Computed values

With r²SCAN, we obtain for Pd1 Sb1 Ti6 (Pm-3, No. 200) a formation enthalpy of -0.4 eV/atom.
Calculations on ordered LuSe0.25S0.75 (Pm-3m, No. 221) with SOGGA yield a bulk modulus K of 111 GPa.
Calculations on the (001) surface plane of trinickel phosphide (Ni3P) (Cmcm, No. 63) (9.9 Å film) with OFR2 yield a workfunction of 4.1 eV.
With r²SCAN+SOC, we obtain for a Br-for-Se substitution in Cd4 S1 Se2 Te1 (I-42m, No. 121) (1 in 8) (remark: doubtful: it includes the strain energy of another functional's geometry) a substitution energy E_sub of 0.8 eV.
With PBEsol, we obtain for the (010) surface of CuVO3 (Cm) (11.0 Å film) a surface energy σ of 0.9 J m⁻².
Calculations on the (110) surface of Ba3Ca (P4/mmm) (13.5 Å film) with HSE06 yield a computed energy gap of 0.0 eV.
Calculations on a neutral Mn vacancy defect in L12 MnPd3 (32-atom cell) with HISS yield a near-Fermi-level density of states (DOS, window half-width ≈ 0.4 eV) of 0.306 states/eV per atom, a spin polarization P close to the Fermi level of -38.33 %, a total magnetic moment per cell of 37.84 μ_B and a maximum local spin moment of 4.560 μ_B.
Calculations on LaYAg2 (Fm-3m) with PBEsol yield a lowest optical-branch frequency at the BZ center (negative for an imaginary mode) of 60.42 cm^-1.
With r²SCAN+D3(BJ)-ATM, we obtain for Sr substituting for Cd in CdIn2O4 (I41/amd) (1 in 4) a substitution energy E_sub of -3.5 eV.
With r²SCAN, we obtain for a Sn-for-In substitution in indium(II) telluride (InTe) (Fm-3m, No. 225) (1 in 16) a near-Fermi-level density of states (DOS, window half-width ≈ 0.4 eV) of 0.430 states/eV per atom.
With r²SCAN, we obtain for the hcp aluminium(10-11) surface (10.9 Å film) a near-Fermi-level density of states (DOS, window half-width ≈ 0.2 eV) of 0.452 states/eV per atom.
Calculations on a Ga-for-B substitution in B1 Mg1 Rh3 (Pm-3m, No. 221) (25% Ga) with HSE06 yield a near-Fermi-level density of states (DOS, window half-width ≈ 0.4 eV) of 0.521 states/eV per atom.
With AM05, we obtain for O substituting for N (site 3 of 4) in CaMg2Al2N4 (Cm) (8.33% O) a computed largest gap near EF of 1.862 eV and a computed highest occupied to lowest unoccupied eigenvalue gap of 0.000 eV.
With r²SCAN, we obtain for a (10-10) thin film of Co1 Pt1 (about 9 Å thick) a workfunction of 5.2 eV.
Calculations on Re substituting for Nb in A15 Nb3Al (Pm-3n) (1 in 24) with HISS (remark: doubtful: the cell isn't fully relaxed) yield a near-Fermi-level density of states (DOS, window half-width ≈ 0.4 eV) of 0.778 states/eV per atom.
With LDA, we obtain for the Ni1 Ti2(001) surface (I4/mmm, No. 139) (14.4 Å film) (remark: doubtful: it includes the strain energy of another functional's geometry) a surface energy σ of 3.0 J m⁻².
Calculations on a Ga-for-Al substitution (5-fold site) in Al3 Ba2 Ge4 Mg1 (C222, No. 21) (1 in 9) with PET-OMAD-S (machine-learned potential) yield a substitution energy E_sub of 0.0 eV.
With r²SCAN, we obtain for a Ti-for-Si substitution in trinickel silicide (Ni3Si) (Pm-3m, No. 221) (1 in 8) a near-Fermi-level density of states (DOS, window half-width ≈ 0.4 eV) of 0.604 states/eV per atom.
Calculations on the Mn5 Ta4 Ti1(110) surface (P4/mmm, No. 123) (6.4 Å film) with PET-OMat-S (machine-learned potential) yield a surface energy σ of 2.7 J m⁻².
With r²SCAN+SOC, we obtain for a Ta-for-Nb substitution (next to 6 Mo, 6 Nb and 2 W) in Mo5 Nb5 W2 (C2/m, No. 12) (1 in 15) (remark: doubtful: it includes the strain energy of another functional's geometry) a substitution energy E_sub of -0.1 eV.
With r²SCAN+D3(BJ)-ATM, we obtain for Al1 Si2 Sr1 (P-3m1, No. 164) a formation enthalpy of -0.4 eV/atom.
With PBEsol, we obtain for Ba1 Pt1 (P63/mmc, No. 194) a formation enthalpy of -0.7 eV/atom.
With SCAN+rVV10, we obtain for Fe1 Hf1 O9 Ru1 Sr3 (P3m1, No. 156) a net magnetic moment μ of 0.5 μ_B/atom.
Calculations on the Al1 Mg4 Pd1(100) surface (I422, No. 97) (13.4 Å film) with LDA (remark: doubtful: it includes the strain energy of another functional's geometry) yield a surface energy σ of 1.0 J m⁻².